DFT results

rev-vdW-DF2 gives PbSnCO (P3m1) a heat of formation of 0.01 eV/atom.
PBE gives ZrMoN2 (P-3m1) a heat of formation of -0.81 eV/atom.
PBEsol gives δ3-molybdenum mononitride (biaxial ε_∥ = -3%, (0001) plane) a D(E) averaged from about 0.4 eV below to about 0.4 eV above E_F of 0.437 states/eV per atom, a strain energy E_s of 39.03 meV per atom and an average in-plane stress (tensile positive) of -22.49 GPa.
PET-OMAD-S (machine-learned potential) predicts that ZrNb3Si4 (Pmm2) has a lowest zone-center optical phonon frequency (negative if imaginary) of 69.02 cm^-1.
r2SCAN gives Sn2CS (P63/mmc) (remark: doubtful) a D(E) averaged from about 0.2 eV below to about 0.2 eV above E_F of 0.302 states/eV per atom.
AIREBO (force field) gives C (carbon) (R-3m) (R-3m (form 1) before relaxation) (remark: doubtful: it includes the strain energy of another functional's geometry) a structural energy difference relative to the P63/mmc form of 0.85 meV per atom.
rigid-ion Morse (force field) predicts that ZrGeO4 (zirconium germanate) (I41/a) (under uniaxial strain of +2.25% in the [001] direction) has a strain energy E_s of 5.075 meV per atom and a uniaxial tensile stress (negative in compression) of 6.550 GPa.
LDA (VWN) gives Ta3MoVC5 (R3m) (biaxial ε_∥ = +0.5%, (11-20) plane) a D(E) averaged from about 0.2 eV below to about 0.2 eV above E_F of 0.454 states/eV per atom.